DFT results

1. rhombohedral Ge2Si3 (space group No. 160): HSE06 formation energy 0.02 eV per atom
2. orthorhombic PbZn3Se2Te2 (space group No. 38): r2SCAN volume 28.2 Å³ per atom
3. trigonal TeAsBr (space group No. 156), using the TeAsCl cell parameters: BEEF-vdW (remark: without LO-TO splitting) highest zone-center phonon 228 cm⁻¹
4. orthorhombic HfSiC2 (space group No. 26): PBEsol lowest optical phonon at the zone centre (negative if imaginary) 74.43 cm⁻¹